4H-carborundum (P63mc, No. 186), Cl_C–Ti_Si, 4H polytype, charge +1, spin 1, on the quasi-cubic site of C and the quasi-cubic site of Si, about Cs symmetry, nucleus: Cl with 3 Si at 2.24 to 2.57 Å and 1 Ti at 2.41 Å, part of the defect, 2.41 Å from the atom with the most spin / HSE06 (remark: the ground state is unsure) / C_Q(³⁵Cl) 15.7 MHz / quadrupole asymmetry parameter 0.77 / net spin within the atom's Voronoi cell 0.051 electrons / net s-electron spin within the atom's projector augmented-wave sphere 0.007 electrons / site-projected net spin of p character (PAW sphere) -0.003 electrons / d-orbital spin population in the atom's PAW sphere 0.013 electrons
monoclinic zirconium(IV) oxide (P21/c, No. 14), Cl_O–Ta_Zr, charge -1, spin 1/2, on the O site with 3 Zr at a mean 2.09 Å, about C1 symmetry, nucleus: Cl with 1 Ta at 2.39 Å, 2 Zr at 2.45 to 2.60 Å and 3 O at 2.62 to 2.73 Å, part of the defect, 2.39 Å from the atom with the most spin / HSE06 (remark: this charge is never the stable one; the sign means little, as η is near 1) / C_Q(³⁵Cl) 12.1 MHz / quadrupole asymmetry parameter 0.90
alpha-aluminum(III) oxide, Cl_O–Cl_O, charge +1, spin 1/2, about C1 symmetry, nucleus: Cl with 3 Al at 2.13 to 2.28 Å, part of the defect, 2.86 Å from the atom with the most spin / HSE06 (remark: this charge is never the stable one) / C_Q(³⁵Cl) -17.6 MHz / quadrupole asymmetry parameter 0.75 / net spin within the atom's Voronoi cell 0.000 electrons